First-principles data

crystal & theory & remark & upper-bound log10 k(p→∞) at 200 °C, with k in s⁻¹ & upper-bound log10 k(p→∞) at 300 °C, with k in s⁻¹ & upper-bound log10 k(p→∞) at 400 °C, with k in s⁻¹ \\
\hline
gas-phase reaction TaMeF4 → TaMeF3 + F & a collision-limit estimate on r2SCAN-D4//PBE0-D3(BJ) & not checked against measurements & -48.1 & -36.6 & -28.5 \\
gas-phase reaction InMe2(CF3) → InMe2 + CF3 & a collision-limit estimate on ωB97M-V//PBE0-D3(BJ) & not checked against measurements & -13.1 & -7.7 & -3.9 \\